First-principles data

NaHS [P21/m] / DFT (PBEsol) / computed smallest direct gap 3.143 eV
tetragonal SrPbTi2O6 [I4mm, tetragonal] / hybrid DFT (HSE06) / computed largest E_g near the Fermi energy 3.304 eV / computed electronic gap between occupied and empty levels 3.304 eV [measured: Pb0.5Sr0.5TiO3 (alloy): optical gap = 3.55 eV (film)]
rhombohedral ordered Sn0.25Ge0.125Si0.625 [R3m, rhombohedral], point defect P_{Si} (next to 4 Si), substitution level 1/20 / PET-OMat-S (machine-learned potential) / substitutional energy 0.33 eV
orthorhombic Sc2Ta2GaAs [F222, orthorhombic] / DFT (PBE) (remark: doubtful) / D(E) averaged from about 0.2 eV below to about 0.2 eV above E_F 0.379 states/eV per atom
tetragonal ordered Mg2Si0.5Ge0.5 [P4/mmm, tetragonal] / hybrid DFT (HSE06) / computed band-gap energy 0.46 eV
trigonal Zr2TaC3 [P-3m1, trigonal] / PET-OMat-S (machine-learned potential) / formation enthalpy -0.87 eV per atom
ZrOS [P213], Cl substituting for S, 1 in 8 / MACE-MPA-0 (machine-learned potential) / substitutional energy -0.15 eV
hexagonal CaAgP [P-62m, hexagonal] / HSEsol (remark: doubtful: the step to a band edge, which was taken from another method's bands, may not hold here) / computed band-gap energy 0.00 eV